Simulation summary

ZnO, pair made of tin at the zinc position and a hydrogen interstitial, charge +1, Cs symmetry, local vibrational mode: the 3rd highest of 4, a bend or wag of H across its bond to O | r2SCAN meta-GGA | KE(defect H)/KE(mode): 0.90 | fractional contribution to the kinetic energy of the mode from one oxygen atom located 0.97 Å from the defect hydrogen: 0.06 | inclination to the c axis of the motion of the hydrogen atom in the defect: 89 °
hydrogenated amorphous silicon carbonitride (a-SiCN:H, 39 at.% H, Si36N22C28H54 cell), reaction Si-CH3 + CH3OH → Si-OCH3 + CH4 of one molecule with one Si-CH3 bond, after reaction at a single typical site (originally: bond length 1.86 Å, attacked Si with 3 N and 1 C neighbors, departing C with 3 H and 1 Si at 109°, 112° and 113° to the bond) | r2SCAN+rVV10 (remark: the glass is a bond-switching model) | net Bader charge of the silicon atom under attack: 3.13 e | q_Bader(O of the molecule): -1.40 e
fourth transition state in the aqueous cleavage of the Si-N bond of Si(NH2)3-NHSi(OH)3 (a cluster model of silicon nitride) by HF, 3 further explicit waters, etchant at 1 mol/L, associative path; at this point: Si-N breaks | B3LYP-D4/C-PCM | Si-N bond distance (bond to the leaving group): 2.454 Å | imaginary-mode frequency νi (magnitude): 130 cm⁻¹
anatase-phase TiO2 with 1 Ti replaced by Al and 1 O replaced by Cl in a cell of 8 formula units, minimum-energy configuration among those examined, no residual stress, sp. gr. P1, anatase parent-cell axes (a ≤ b), monodomain at constant strain and 0 K | r2SCAN+rVV10 with PBEsol's Born charges and ε∞ (remark: this method missed its lab check; the cell is polar, so this may be a frozen ferroelectric's response) | large-signal permittivity along b over ±1 MV/cm: 56.4 | b-axis induced polarization at E = 1 MV/cm (stiffer bias polarity): 4.48 μC/cm2 | energy storage density at 1 MV/cm along b, in the stiffer direction: 2.17 J/cm³ | P(1 MV/cm) − P(0) along the softer sense of b: 5.33 μC/cm2 | charged energy density for a b-axis field of 1 MV/cm with the dielectrically softer polarity: 2.74 J/cm³
Ru(cod)(CO)2 adsorbed on Ru(0001), cod: 1,5-cyclooctadiene | rev-vdW-DF2 (remark: this method missed its lab check) | formation energy w.r.t. Ru(s) + CH4(g) + H2O(g) + H2(g): 8.62 eV
decomposition of adsorbed SiH3OCH(CH2N(CH3)2)(CH3) to adsorbed SiH2OCH(CH2N(CH3)2)(CH3) and an adsorbed hydrogen atom on the silicon-terminated (111) surface of NiSi2 | harmonic transition-state theory on RPBE//rev-vdW-DF2 (remark: it probably has a faster way to split) | log10 of the reverse rate constant in s⁻¹ at 300 °C, per site at unit coverages: -0.9 | base-10 logarithm of the reactive sticking coefficient at 300 °C: -18.2
C at the Σ9 (114)[1-10] symmetric tilt grain boundary in bcc Mo, interstitial, 4.75 solute atoms per nm² | PBEsol + Landauer transport (remark: the same calculation in r2SCAN missed its lab check on pure metals' clean boundaries) | solute-induced increase in specific grain boundary resistance: 0.24 fΩ m² | resistance-area product: 1.08 fΩ m² | mean electron reflection probability: 57.8 % | areal Landauer conductance: 0.5346 ×10¹⁵ S/m²
Hf in place of Ga at the 180° domain wall on (21-30) in wurtzite GaN, an IDB* with a kink every 2½ cells, whose step moves those kinks, charge +1, one defect per 87 Å² of wall | r2SCAN on r2SCAN+rVV10 geometries (remark: not checked against measurements) | intrinsic domain-wall motion barrier (no defect) for the same wall area: 1.135 eV
H-terminated Si(111) (one H per top Si atom) with 0.9 H per nm² replaced by I, reaction H(surface) + HI(g) → I(surface) + H2(g), 1.15 nm^2 surface supercell | RPBE//r2SCAN+rVV10 (remark: r2SCAN+rVV10 missed its lab check on metals) | average reaction energy from zero to this coverage: -0.68 eV
La-substituted wurtzite AlN (33.3% cation-site substitution), (0001) film, equibiaxial strain -3%, one SQS realization, cell contents Al32La16N48 | DFT-LDA (remark: the same calculation in r2SCAN+rVV10 missed its lab check) | ion-clamped dielectric constant perpendicular to c: 6.74 | εzz^∞ (z ∥ c): 6.79
a-InGaZnO4 model prepared by cooling at 270 K/ps, Zn atom (bonded to 5 O; 2.93 Å from the defect) at interstitial H (charge +1; as a hydroxyl; nearest metals Ga at 2.5 Å, Ga at 2.6 Å, Ga at 2.7 Å, In at 2.8 Å and Zn at 2.8 Å) | LAK on r2SCAN geometries (remark: such values missed their lab check; a learned potential made the glass) | ⁶⁷Zn quadrupole coupling C_Q (eQV_zz/h): -13.2 MHz
gaseous Rh(SiH3)(CO)2, name: dicarbonyl(silyl)rhodium | r2SCAN-D4//ωB97X-D3(BJ) (remark: not checked against measurements) | IE_v: 8.24 eV | adiabatic ionization energy: 8.04 eV | E(neutral) − E(anion) with both at the neutral equilibrium geometry: 1.44 eV | AEA: 1.81 eV | anion VDE: 1.97 eV